{"compound": "prereaction complex for the ligand exchange Si(OCH₃)₄(g) + Zn(C₂H₅)₂(g) → Si(CH₂CH₃)(OCH₃)₃(g) + Zn(C₂H₅)(CH₃O)(g)", "system": "spin-zero state", "method": "ωB97X-D3(BJ)", "d(Si–O) for the bond broken by the reaction [Å]": 1.64, "Mayer bond index of the Si-O bond that the reaction cleaves": 1.06, "d(Zn–C) for the bond broken by the reaction [Å]": 1.97, "Mayer bond index of the Zn-C bond that the reaction cleaves": 0.96, "Si–C distance (bond formed in the reaction) [Å]": 3.94, "Mayer bond order (MBO) of the Si–C bond created during the reaction": 0.00}
{"compound": "gas-phase ligand-exchange reaction MoOF₄ + TiCl₄ → MoOClF₃ + TiCl₃F", "method": "ωB97X-D3(BJ)", "298 K reaction entropy at 1 bar [J/(mol K)]": 23.5, "vibrational zero-point term in ΔrH [kJ/mol]": -0.1}
{"compound": "clean monoclinic HfO₂(001) surface", "system": "F atom (bonded to B) of intact adsorbed BF3, at a coverage of 0.95/nm²", "method": "HSE06 ΔSCF on r2SCAN+rVV10 geometries", "remark": "not checked against measurements; the surface is metastable, as it has a lower form; partly dissociated, with a bond stretched by over 18%; at best metastable, as a reacted form is lower; a bond of the surface opens", "F 1s binding energy shift relative to F bonded to B in gas-phase BF₃ [eV]": -2.80}
{"compound": "tetragonal germania", "system": "N_O center, overall spin moment 1 μB when the defect charge is 0, 0 μB when it is -1", "method": "HSE06", "(0/-1) CTL above the VBM [eV]": 2.23, "(0/-1) CTL below the CBM [eV]": 1.54}
{"compound": "4H-silicon carbide", "system": "scandium dopant on a silicon site next to a vanadium dopant on a silicon site, on two quasi-cubic Si lattice sites, total spin moment 1 μB in the +1 charge state and 0 μB in the 0 charge state, a metastable rather than ground state in the 0 charge state", "method": "r2SCAN", "remark": "one charge would lose its carrier to a band; such values missed their lab check", "effective phonon energy ħΩ in charge state +1, along the +1/0 configuration coordinate [meV]": 36, "Franck–Condon shift dFC in charge state 0, from the geometry of charge state +1 [eV]": 0.33, "Huang–Rhys factor S for relaxation in charge state 0 from the geometry of charge state +1": 5.7, "effective phonon energy ħΩ in charge state 0, along the +1/0 configuration coordinate [meV]": 48, "PL FWHM (0 K, electron capture, initial charge +1) [eV]": 0.38}
{"compound": "orthorhombic RhSi (rhodium silicide)", "space_group": "Pnma, #62", "system": "bromine diffusing interstitially, in its stable configuration Br displaces Si and occupies its site, at the highest-energy transition state for 3D diffusion, Br coordinated by 3 Rh and 3 Si, host Si off its regular sites", "method": "r2SCAN", "remark": "rough, from a coarse k-mesh", "V_rel [Å^3]": 30.5}
{"compound": "amorphous InGaZnO₄ with a low mass density of 5.24 g cm⁻³", "system": "O atom (bonded to 2 Ga and 1 Zn; 2.86 Å from the defect) at an O vacancy with one H 2.4 Å away (charge -1; as H on metal; the missing O was bonded to 1 Ga and 2 Zn; the metals nearest to the vacant site are Zn at 1.5 Å, Ga at 1.6 Å, Zn at 1.6 Å, Zn at 3.5 Å and Ga at 3.6 Å)", "method": "r2SCAN", "remark": "not checked against measurements; a learned potential made the glass; metals trap two of the electrons, and in HSE06 such forms are almost never as stable as charge +1; without the cell's charged background, about 0.2 eV higher per unit of positive charge; with the core hole its sign may differ", "initial-state ΔBE(O 1s) vs. the O mean in the defect-free film [eV]": -0.64, "initial-state contribution to the O 1s binding energy shift, referenced to the same atom with no defect present [eV]": -0.09}
{"compound": "h-boron nitride", "system": "(C_N + C_N) complex, at the measured lattice, charge +1, spin 1/2, about C2v symmetry, nucleus: B with 1 N at 1.42 Å and 2 C at 1.51 Å, 1.51 Å from the atom with the most spin", "method": "DD-PBE0 on HSE06 geometries", "isotropic component of the boron-11 hyperfine interaction [MHz]": -17.3, "dipolar hyperfine coupling T of ¹¹B (A∥ = a_iso + 2T) [MHz]": 2.92, "CQ(¹¹B) [MHz]": 4.24, "integrated spin magnetization in the atom's Voronoi volume [electrons]": 0.065}